| formula | space group | functional | remark | net magnetic moment μ [μB/atom] |
|---|---|---|---|---|
| OsS2Br6 | C2/c | r2SCAN+rVV10 | - | 0.00 |
| tetragonal Cs₂Tl₂Bi | I4/m | GGA-PBE | - | 0.00 |
| trigonal Rb₂KCl₃ | P3̄m1 | GGA-PBE | - | 0.00 |
| cubic TcRhSi₂ | Fm3̄m | r²SCAN | - | 0.00 |
| tetragonal CdFeCl₄ | P4̄2c | r2SCAN+U | the magnetic order is undecided | 0.67 |
| hexagonal Ti₂NiP₂ | P6₃/mmc | r²SCAN | - | 0.00 |
| KB2O3F | P-3 | r²SCAN | - | 0.00 |
| rhombohedral Ni₄PdO₅ | R3̄m | r2SCAN+U | - | 0.00 |
| monoclinic CoFeVO₅ | C2/c | r2SCAN+U | - | 0.00 |
| hexagonal LaIrSn | P6̄2m | r²SCAN | - | 0.00 |
| Tl3NiO6 | Cmc21 | r2SCAN+U | - | 0.00 |
| orthorhombic K₂CoH₇ | Imm2 | GGA-PBEsol | - | 0.00 |
| ScHfCo6B4 | P6/mmm | r²SCAN | - | 0.00 |
| orthorhombic SmGeSb | Cmcm | r²SCAN | 4f moments left out | 0.00 |
| rhombohedral Zr₃BeC₃ | R3m | r²SCAN | - | 0.00 |
| tetragonal RbZr₂N₃ | I4/mmm | r²SCAN | - | 0.00 |
| orthorhombic NaVCl₃ | Cmcm | r2SCAN+U | - | 0.00 |
| hexagonal Ta₃W₂Ge₃B | P6₃/mcm | GGA-PBE | - | 0.00 |
| tetragonal Ba₃In₂O₅I₂ | I4/mmm | GGA-PBE | - | 0.00 |
| In3Hf4Ta3O20 | P21 | r2SCANh | - | 0.00 |
| trigonal Ti₂TcO₆ | P3̄1m | r2SCAN+U | - | 0.00 |
| trigonal CaMg₃Cd₂P₄ | P3̄m1 | r²SCAN | - | 0.00 |
| BaI2 | P-62m | HSE06+D3 | - | 0.00 |
| hexagonal NaCuTe | P6₃/mmc | r2SCAN+rVV10 | - | 0.00 |
| rhombohedral SrZrN₂ | R3̄m | HSEsol | - | 0.00 |
| LaMgAl2 | Cmmm | r²SCAN | - | 0.00 |
| tetragonal AcAgSe₂ | I4/mcm | r2SCAN+rVV10 | - | 0.00 |
| monoclinic Li₂Al₄O₇ | C2/m | r²SCAN | - | 0.00 |
| alpha-sodium manganese dioxide | - | GGA-PBE | - | 0.00 |
| monoclinic VP₂O₇ | P2₁/m | GGA-PBE | - | 0.10 |
| rhombohedral YPdO₂ | R3̄m | GGA-PBEsol | - | 0.00 |
| orthorhombic La₂NiSn₄ | Amm2 | r²SCAN | - | 0.00 |